Simulation summary

r²SCAN predicts that Ga<sub>3</sub>Pt<sub>5</sub> (#65) has a net spin moment of 0.0 Bohr magnetons per atom.
r²SCAN+U, with HSE06's ε∞ predicts that NaTiF4 (Pbcn) has a static relative permittivity of 6.
Boltzmann equation in the hybrid HSE06 predicts that h-indium manganite (#185) has a relative coherence contribution to the lattice thermal conductivity at 300 K (BTE, HSE06) of 15.47 % and a mean fractional phonon linewidth ⟨Γ/ω⟩ at T = 300 K from HSE06 of 3.5 %.
HSE06, on the structure from r²SCAN+U, of the electrons alone, at long wavelengths predicts that VSrNaF<sub>6</sub> (#19) has an optical birefringence of 0.004 and a refraction index of 1.437.